| formula | space group | system | method | remark | result |
|---|---|---|---|---|---|
| wurtzite cadmium monosulfide | P6₃mc, No. 186 | Li interstitial | r2SCAN+rVV10 | - | net atomic charge of Li from Bader analysis, defect charge state +1 0.90 e |
| amorphous InGaZnO_x (In/Ga/Zn molar ratio 1/3/6) | - | O atom (bonded to 1 In, 1 Ga and 2 Zn at 1.92 to 2.17 Å), pristine structure from quench run 8 | r2SCAN with semicore states | such values missed their lab check; a learned potential made the glass | ¹⁷O quadrupolar coupling constant C_Q -2.00 MHz |